Calculated properties

lithium trichlorostannate (R3c) by r²SCAN+rVV10 => net magnetic moment 0.00 μB per atom
Ti<sub>6</sub>AlSn (P-6m2) by r²SCAN => net magnetic moment 0.00 μB per atom
MgTi<sub>3</sub>N<sub>4</sub> (Pm-3m) by r²SCAN+rVV10 => net magnetic moment 0.00 μB per atom
Sr<sub>3</sub>Lu<sub>4</sub>O<sub>9</sub> (R32) by r²SCAN => net magnetic moment 0.00 μB per atom
lead carbodiimide (Pnma) by r²SCAN+rVV10 => net magnetic moment 0.00 μB per atom
CrOF3 (P41) by r²SCAN+U => net magnetic moment 0.20 μB per atom
BaMn<sub>2</sub>O<sub>4</sub> (Pbcm) by r²SCAN => net magnetic moment 0.00 μB per atom
C14 TbOs<sub>2</sub> by r²SCAN (remark: 4f moments left out) => net magnetic moment 0.00 μB per atom [expt.: saturation moment per atom 2.44 μB]
Sr4Sb2O (I4mm) by r²SCAN+rVV10 => net magnetic moment 0.00 μB per atom
Ti<sub>2</sub>Ge (P6<sub>3</sub>/mmc) by r²SCAN+rVV10 => net magnetic moment 0.00 μB per atom
chalcopyrite cadmium germanium diarsenide by r²SCAN+rVV10 => net magnetic moment 0.00 μB per atom
VAgAl (P4/nmm) by GGA-PBEsol => net magnetic moment 0.00 μB per atom
La<sub>8</sub>Zn<sub>7</sub>C<sub>8</sub>Sb (Cm) by GGA-PBEsol => net magnetic moment 0.00 μB per atom
C49 TiSi2 (Cmcm) by r²SCAN+rVV10 => net magnetic moment 0.00 μB per atom
CsMo3Cl7 (P-31c) by r²SCAN+rVV10 => net magnetic moment 0.00 μB per atom
MgSc<sub>2</sub>O<sub>4</sub> (Fd-3m) by r²SCAN+U+rVV10 => net magnetic moment 0.00 μB per atom
Ca<sub>3</sub>Pd<sub>2</sub>P<sub>3</sub> (Cmcm) by r²SCAN => net magnetic moment 0.00 μB per atom
Lu<sub>7</sub>YTa<sub>8</sub>O<sub>32</sub> (C2) by r²SCANh => net magnetic moment 0.00 μB per atom
sodium manganese(III) oxide (Pmmn) by r²SCAN+U => net magnetic moment 0.00 μB per atom
barium metavanadate (C222) by r²SCAN+rVV10 => net magnetic moment 0.00 μB per atom
NiPtSn<sub>4</sub> (P4/mmm) by r²SCAN => net magnetic moment 0.00 μB per atom
KTl<sub>7</sub>S<sub>8</sub>O<sub>24</sub>F<sub>8</sub> (Cm) by HSE => net magnetic moment 0.00 μB per atom
Hg<sub>3</sub>SeS<sub>2</sub> (Cc) by r²SCAN => net magnetic moment 0.00 μB per atom
ordered Mg<sub>0.25</sub>Cd<sub>0.75</sub>Se (P-43m) by r²SCAN+rVV10 => net magnetic moment 0.00 μB per atom